| crystal | space group | case | method | remark | result | experiment |
|---|---|---|---|---|---|---|
| Zr₆In₂N | Fm-3m | - | DFT (r2SCAN) | - | formation energy -0.64 eV/atom | - |
| CdTe/Cd0.875Mg0.125Te on CdTe(001) | - | - | HSE06 with spin–orbit coupling | - | electron barrier from the first layer into the second 0.107 eV; hole barrier from the first layer into the second 0.0763 eV; calculated first layer's gap 1.27 eV; calculated second layer's gap 1.45 eV | - |
| zircon-type CaCrO₄(110) on tetragonal LuVO₄(110), fit 2 | - | - | r2SCAN+rVV10 with HSE06 band edges | - | valence offset (film less substrate) -0.220 eV; conduction offset (film less substrate) -1.08 eV | - |
| cubic CoSi₂(111) on a c-BN(110) substrate | - | - | r2SCAN+rVV10 with HSE06 band edges | this method failed a lab check: a barrier's change between two metals on one substrate | electron barrier 2.72 eV; hole barrier 3.07 eV | - |
| W₄Mn₃Fe₅ | P-6m2 | - | DFT (r2SCAN) | - | formation energy 0.14 eV/atom | - |
| cubic CdS(100) deposited on orthorhombic OsP₂(101) | - | - | r2SCAN+rVV10 | - | work of separation 1.67 J/m²; shortest distance across 2.12 Å; interface dipole 1.22 eV | - |
| MnFeCoPt | F-43m | - | DFT (r2SCAN) | - | bulk modulus 178 GPa | - |
| 2L-MgB₂Se₆ | - | - | r2SCAN+rVV10 | - | normal stiffness 47.8 GPa/nm; shear stiffness 8.05 GPa/nm; gap between the layers' outermost nuclei 2.42 Å | - |
| hexagonal GaN(11-20) deposited on tetragonal Rb₂HgO₂(101) | - | - | r2SCAN+rVV10 | - | work of separation 0.877 J/m²; shortest distance across 1.89 Å; interface dipole 3.47 eV | - |
| cubic PbS(100) deposited on cubic C(111) | - | - | r2SCAN+rVV10 | - | shortest distance across 1.85 Å | - |
| hexagonal AuSn(0001) on a cubic ZnS(110) substrate | - | - | r2SCAN+rVV10 with HSE06 band edges | this method failed a lab check: a barrier's change between two metals on one substrate | electron barrier 1.65 eV; hole barrier 1.75 eV | - |
| Hf₅Ti₂CuAl | Cmmm | - | DFT (r2SCAN) | - | shear modulus 52 GPa; Young's modulus 134 GPa | - |
| cubic ZnSe(110) on α-CdP₂(100) | - | - | r2SCAN+rVV10 with HSE06 band edges | - | valence offset (film less substrate) -0.360 eV; conduction offset (film less substrate) -0.135 eV | - |
| fcc Pt(100) on a pyrite-type RuSe₂(100) substrate | - | - | r2SCAN+rVV10 with HSE06 band edges | this method failed a lab check: a barrier's change between two metals on one substrate | electron barrier 0.0196 eV; hole barrier 1.21 eV | - |
| fcc Al(100) deposited on cubic ZnAl₂O₄(110), fit 4 | - | - | r2SCAN+rVV10 | this method failed a lab check: work of separation | work of separation 1.38 J/m² | - |
| Pm-3m NiAl(110) on P42/mnm GeO2(110) | - | - | r2SCAN+rVV10 | this method failed a lab check: work of separation | work of separation 1.45 J/m² | - |
| cubic TaIr₃(100) deposited on chalcopyrite CuAlTe₂(001) | - | - | r2SCAN+rVV10 | this method failed a lab check: work of separation | work of separation 2.86 J/m² | - |
| cubic GaP(111)A on hexagonal ZnS(0001)B [4H polytype], fit 2 | - | - | r2SCAN+rVV10 with HSE06 band edges | - | valence offset (film less substrate) 0.713 eV; conduction offset (film less substrate) -0.516 eV | the interface of ZnS with GaP: valence band offset 0.83 eV (GaP's edge is the higher) |
| tetragonal SnF₄(001) deposited on tetragonal BaWO₄(001) | - | - | r2SCAN+rVV10 | - | work of separation 0.480 J/m²; shortest distance across 2.75 Å; interface dipole 0.149 eV | - |
| trigonal MgBr₂(0001) on cubic MgS(100) | - | - | r2SCAN+rVV10 with HSE06 band edges | - | valence offset (film less substrate) -1.93 eV; conduction offset (film less substrate) -0.304 eV | - |
| hexagonal NiSb(10-10) deposited on scheelite CaWO₄(001) | - | - | r2SCAN+rVV10 | this method failed a lab check: work of separation | work of separation 0.286 J/m² | - |
| orthorhombic YF₃(010) deposited on tetragonal CuGaS₂(110) | - | - | r2SCAN+rVV10 | - | work of separation 0.269 J/m²; shortest distance across 1.89 Å; interface dipole -0.374 eV | - |
| Cd₄OS₃ | I-42m | - | derived from HSE06 and from an estimate of the branch point (r2SCAN+rVV10) | - | shifted height of the branch point above the conduction-band bottom 0.21 eV | - |
| PbHg₃CdZn₄Sn₃O₁₆ | P1 | (0 0 1)-oriented surface | DFT (r2SCAN) | may be polar | surface energy 0.93 J/m2 | - |